crystal, method, remark, reaction enthalpy at 298 K [kJ mol⁻¹], ΔS_rxn at 298 K and 1 bar [J/(mol K)]
gas-phase reaction WCl5 + H2 → WHCl4 + HCl, PBE0-D3(BJ), not checked against measurements; spin-orbit coupling is treated only roughly, 77.6, 45